## Hf₀.₅Zr₀.₅O₂ (polar orthorhombic Pca2₁) doped with Sm on 6.25% of the cation sublattice and charge-balanced by vacancies on 1.56% of O sites, stress-free, one quasi-random Hf15Zr15Sm2O63 cell
HSE06 results
remark: not checked against measurements; 4f levels left out
computed band gap (counting any defect levels): 4.94 eV

## vacancy-compensated Sc-doped Hf₀.₅Zr₀.₅O₂ in the antipolar Pbca structure, 6.25% Sc on cation sites, 1.56% V_O on O sites, clamped to the polar phase's (111) plane at 0% biaxial strain, in its own lowest orientation, one quasi-random Hf15Zr15Sc2O63 cell
HSE06 on r2SCAN+rVV10 geometries results
remark: not checked against measurements
computed band gap (counting any defect levels): 5.14 eV

## Ga,F-codoped polar orthorhombic ZrO₂ (Pca2₁) with Ga on 6.25% of cation sites and F on 3.12% of anion sites, stress-free, one quasi-random Zr30Ga2O62F2 cell, uniform polarization reversal with oxygen crossing the cation planes, through Pbcm
HSE06 on r2SCAN+rVV10 geometries results
computed band gap (at the transition state): 5.55 eV

## tetragonal (P42/nmc) HfO2 with Zr on 25% of the cation sites, with the dopants filling adjacent cation planes in turn, normal to the polar phase's b axis, stress-free, Hf24Zr8O64 cell
HSE06 results
computed band gap (counting any defect levels): 6.14 eV

## TiO₂ (rutile), (100) film at -0.5% biaxial strain, space group Pnnm
DD-PBE0 on r2SCAN+rVV10 geometries results
remark: not checked against measurements
computed band gap: 3.02 eV

## rutile TiO₂ supercell (12 formula units) containing 2 oxygen vacancies and 4 Al substituting for Ti, one quasi-random cell, stress-free, space group Pm
DD-PBE0 on r2SCAN+rVV10 geometries results
remark: not checked against measurements
computed band gap: 3.80 eV

## wurtzite Al0.67Sc0.33N with Ga on 16.7% of the cation sites, (0001) film at +1% biaxial strain, one quasi-random Al24Sc16Ga8N48 cell
r2SCAN results
remark: the same calculation in HSE06 missed its lab check
computed band gap (counting any defect levels): 3.52 eV

## antipolar orthorhombic (Pbca) Hf0.5Zr0.5O2 with Ge on 25% of the cation sites, stress-free, one quasi-random Hf12Zr12Ge8O64 cell
r2SCAN results
remark: not checked against measurements
computed band gap (counting any defect levels): 3.68 eV

## tetragonal (P42/nmc) Hf0.5Zr0.5O2 with Fe on 18.8% of the cation sites and compensating vacancies on 4.69% of the O sites, stress-free, one quasi-random Hf13Zr13Fe6O61 cell
HSE06 results
remark: not checked against measurements; the tetragonal cell is distorted, and is tetragonal only on average
computed band gap (counting any defect levels): 3.57 eV

## HfO₂ (polar orthorhombic Pca2₁) doped with Mg on 6.25% of the cation sublattice and charge-balanced by vacancies on 3.12% of O sites, (111) film at +2% biaxial strain, one quasi-random Hf30Mg2O62 cell
r2SCAN results
remark: not checked against measurements
computed band gap (counting any defect levels): 4.44 eV

## vacancy-compensated Sm-doped Hf₀.₅Zr₀.₅O₂ in the antipolar Pbca structure, 18.8% Sm on cation sites, 4.69% V_O on O sites, stress-free, one quasi-random Hf13Zr13Sm6O61 cell
HSE06 on r2SCAN+rVV10 geometries results
remark: not checked against measurements; the antipolar phase is strongly distorted; 4f levels left out
computed band gap (counting any defect levels): 5.32 eV

## Ga/Ta co-substituted anatase TiO₂ with 1 Ga and 1 Ta on the Ti sublattice per 16 f.u., lowest arrangement found, stress-free, space group Pmm2
DD-PBE0 on r2SCAN+rVV10 geometries results
remark: not checked against measurements
computed band gap: 3.63 eV

## rutile TiO₂ with 1 Ti replaced by Zr in a supercell of 8 formula units, stress-free, space group C2/m
DD-PBE0 on r2SCAN+rVV10 geometries results
remark: not checked against measurements
computed band gap: 3.23 eV

## monoclinic (P21/c) ZrO2 with Ca on 9.38% of the cation sites and compensating vacancies on 4.69% of the O sites, stress-free, one quasi-random Zr29Ca3O61 cell
r2SCAN+rVV10 results
remark: not checked against measurements
computed band gap (counting any defect levels): 4.06 eV

## P42/nmc Hf₀.₅Zr₀.₅O₂ containing 6.25 cation% La, 3.12 cation% Si and compensating vacancies on 1.56% of O sites, stress-free, one quasi-random Zr15Hf14La2SiO63 cell
r2SCAN+rVV10 results
remark: not checked against measurements
computed band gap (counting any defect levels): 4.59 eV

## wurtzite GaN alloyed with B at 8.33% of the cation sites, (0001) film at -1% biaxial strain, one quasi-random Ga44B4N48 cell
HSE06 on r2SCAN+rVV10 geometries results
remark: this method missed its lab check
computed band gap (counting any defect levels): 3.54 eV